Computed values

crystal, symmetry, method, result
RbLi2SnF8, P-1, r²SCAN shifted to the HSE06 gap, static refractive index n(0) 1.42; optical permittivity ε_opt 2.01; real part of the complex refractive index at 589 nm 1.43; double refraction at long wavelengths 0.126; birefringence (λ = 589 nm) 0.147; V-number 43
Bi2PdF8, C2/m, r²SCAN+rVV10 shifted to the HSE06 gap, static refractive index n(0) 1.84; optical permittivity ε_opt 3.37; real part of the complex refractive index at 589 nm 1.87; double refraction at long wavelengths 0.140; birefringence (λ = 589 nm) 0.163; V-number 31
Ba3LaAl2O8, P2/c, r²SCAN shifted to the HSE06 gap, static refractive index n(0) 1.91; optical permittivity ε_opt 3.65; real part of the complex refractive index at 589 nm 2.06; double refraction at long wavelengths 0.256; birefringence (λ = 589 nm) 0.548; energy at which direct absorption first reaches 1 per micrometre 2.55 eV
Sr2BiRuO6, P21/c, r²SCAN shifted to the HSE06 gap, static refractive index n(0) 2.74; optical permittivity ε_opt 7.53; real part of the complex refractive index at 589 nm 2.58; double refraction at long wavelengths 0.028; birefringence (λ = 589 nm) 0.210; energy at which direct absorption first reaches 1 per micrometre 1.42 eV
La2CoPdO6, P21/c, r²SCAN+U shifted to the HSE06 gap, static refractive index n(0) 2.64; optical permittivity ε_opt 6.94; real part of the complex refractive index at 589 nm 3.02; double refraction at long wavelengths 0.026; birefringence (λ = 589 nm) 0.058; energy at which direct absorption first reaches 1 per micrometre 2.56 eV
ZnInVCl6, C2, r²SCAN+U+rVV10 shifted to the HSE06 gap, static refractive index n(0) 2.04; optical permittivity ε_opt 4.15; real part of the complex refractive index at 589 nm 1.82; double refraction at long wavelengths 0.162; birefringence (λ = 589 nm) 0.599; energy at which direct absorption first reaches 1 per micrometre 1.76 eV
EuHgBr2, R-3m, r²SCAN+rVV10 shifted to the HSE06 gap, static refractive index n(0) 1.87; optical permittivity ε_opt 3.49; real part of the complex refractive index at 589 nm 1.93; double refraction at long wavelengths 0.056; birefringence (λ = 589 nm) 0.084; V-number 15
Ag2GaBSe4, I-4, r²SCAN shifted to the HSE06 gap, static refractive index n(0) 2.73; optical permittivity ε_opt 7.43; real part of the complex refractive index at 589 nm 3.05; double refraction at long wavelengths 0.061; birefringence (λ = 589 nm) 0.029; energy at which direct absorption first reaches 1 per micrometre 2.10 eV